{"compound": "alpha-quartz SiO₂", "system": "C–F complex (C(Si)–F(O)), charge 0, spin 1/2, about C1 symmetry, nucleus: Si with 4 O at 1.61 to 1.64 Å, 2.66 Å from the atom with the most spin", "method": "PBEsol on HSE06 geometries", "remark": "the isotropic part lacks core polarization", "²⁹Si a_iso [MHz]": -7.48, "²⁹Si dipolar hyperfine coupling T (A∥ = a_iso + 2T) [MHz]": -1.70}
{"compound": "diamond cubic Si", "system": "C–C complex (Cᵢ–Cᵢ), charge -1, spin 1/2, about Cs symmetry, nucleus: Si with 4 Si at 2.32 to 2.36 Å, 3.43 Å from the atom with the most spin, mean of 2 alike", "method": "r2SCAN on HSE06 geometries", "remark": "the isotropic part lacks core polarization", "²⁹Si a_iso [MHz]": -31.0, "²⁹Si dipolar hyperfine coupling T (A∥ = a_iso + 2T) [MHz]": -4.11}
{"compound": "4H-SiC", "space_group": "P6₃mc", "system": "Al–H complex (Al(Si)–Hᵢ), 4H polytype, charge -1, spin 1/2, on the quasi-cubic site of Si, about Cs symmetry, nucleus: Si with 4 C at 1.85 to 1.90 Å, 3.89 Å from the atom with the most spin, mean of 2 alike", "method": "PBEsol on HSE06 geometries", "remark": "this charge is never the stable one; the isotropic part lacks core polarization", "²⁹Si a_iso [MHz]": -40.3, "²⁹Si dipolar hyperfine coupling T (A∥ = a_iso + 2T) [MHz]": -4.24}
{"compound": "beta-Si₃N₄", "space_group": "P6₃/m", "system": "As-on-Si substitution (As(Si)), charge -2, spin 1/2, about C1 symmetry, nucleus: Si with 4 N at 1.71 to 1.77 Å, 3.11 Å from the atom with the most spin", "method": "PBEsol on HSE06 geometries", "remark": "this charge is never the stable one; the isotropic part lacks core polarization", "²⁹Si a_iso [MHz]": -18.3, "²⁹Si dipolar hyperfine coupling T (A∥ = a_iso + 2T) [MHz]": -1.05}